{"formula": "amorphous HfO2 with 6.7 F per nm²", "case": "Cl atom (bonded to Si, and to Hf of the surface) of intact adsorbed SiMe3Cl, coverage 0.84 per nm²", "xc": "HSE06 ΔSCF on r2SCAN+rVV10 geometries", "remark": "its lab check passed, but had no case like this; one small patch, and a learned potential made the glass; the surface is metastable, as it has a lower form", "binding energy E_b of the chlorine 2p3/2 level with respect to the vacuum level of the surface without adsorbates (calibrated to one measured line) [eV]": 205.78}
{"formula": "bare Ti(0001)", "case": "Cl atom (bonded to 3 Ti of the surface) of reacted SiMe3Cl (split into C3H7Si (on Ti), 2 × H (on Ti) and Cl (on Ti)), coverage 0.84 per nm²", "xc": "r2SCAN ΔSCF on r2SCAN+rVV10 geometries", "remark": "its lab check passed, but had no case like this; other products may be lower", "Cl 2p3/2 BE (vs. E_F, one-point calibration to experiment) [eV]": 199.60}